Within r2SCAN+rVV10//rev-vdW-DF2, the dissociation of adsorbed O2 into 2 O adatoms on Rh(111) with CH2CHCH2 preadsorbed at 2.0 nm⁻² (slab cell with a surface area of 1.01 nm²) (remark: the same calculation in rev-vdW-DF2 missed its lab check on clean surfaces' barriers; the slab's lower magnetic state isn't used; the clean surface's value is doubtful) is found to have an energy of the transition state less that on the clean surface, both relative to the gas of -0.19 eV.
Within RPBE//rev-vdW-DF2, the dissociation of adsorbed MoI2 into adsorbed MoI and I on N-precovered Mo(110) (10.7 N atoms per nm²) (slab cell with a surface area of 1.12 nm²) (remark: the layer has a lower arrangement that the search missed; the barrier may be too high, as the path starts above the reactants' lowest state; the layer rearranges into a higher form than its reference, and a lower one may exist) is found to have an energy of the transition state less that on the clean surface, both relative to the gas of 2.23 eV.
Within r2SCAN+rVV10//rev-vdW-DF2, the reaction Ir(MeCp)(chd)* → Ir(cyclo[C(CH2)CHCHCHCH])(chd)* + H* on Ir(111) precovered with 5.6 NH per nm² (1.61 nm² cell, chd: 1,3-cyclohexadiene) (remark: the same calculation in rev-vdW-DF2 missed its lab check on clean surfaces' barriers; the layer has a lower arrangement that the search missed; the barrier may be too high, as the path starts above the reactants' lowest state; the search may have missed a lower arrangement of the layer; it binds differently on the clean surface) is found to have an energy of the transition state less that on the clean surface, both relative to the gas of 0.86 eV.
Within RPBE//rev-vdW-DF2, the reaction Ru(EtCp)(dmpd)* + H* → Ru(dmpd)* + EtCpH* on Ru(0001) precovered with 10.1 H per nm² (1.59 nm² cell, EtCpH: 1-ethylcyclopentadiene, dmpd: 2,4-dimethylpentadienyl) (remark: the search may have missed a lower arrangement of the layer; the clean surface's value is doubtful; only an estimate, as no saddle converged; the clean surface's cell may differ in width; it binds differently on the clean surface) is found to have an energy of the transition state less that on the clean surface, both relative to the gas of 0.62 eV.
Within RPBE//rev-vdW-DF2, the reaction MoH2Cp2* → MoHCp2* + H* on Si-terminated tetragonal MoSi2(112) precovered with 15.7 Si per nm² (1.65 nm² cell) (remark: the barrier may be far too high, as the path may not begin at the reactant's lowest pose; the search may have missed a lower arrangement of the layer; the layer is metastable; the clean surface was searched harder than the layer; the clean surface's value is doubtful) is found to have an energy of the transition state less that on the clean surface, both relative to the gas of 0.30 eV.
the reaction SiH4* → SiH3* + H* on Ni/Si-terminated NiSi(111) precovered with 1.9 acac per nm² (1.54 nm² cell, acac: acetylacetonate) was studied in rev-vdW-DF2 (remark: this method missed its lab check on clean surfaces' barriers; the clean surface's cell may differ in width; the clean surface's value is doubtful), where its energy of the transition state less that on the clean surface, both relative to the gas equals -0.01 eV.
Within r2SCAN+rVV10//rev-vdW-DF2, the reaction Cu(hfac)2* → Cu(CF3C(O)CC(CF3)O)(hfac)* + H* on Al-terminated θ-CuAl2(001) precovered with 21.9 Cu per nm² (1.83 nm² cell, hfac: hexafluoroacetylacetonate) (remark: the same calculation in rev-vdW-DF2 missed its lab check on clean surfaces' barriers; the surface itself rearranges; counts from the reactant's rearranged layer; the layer is metastable; it binds differently on the clean surface) is found to have an energy of the transition state less that on the clean surface, both relative to the gas of 1.43 eV.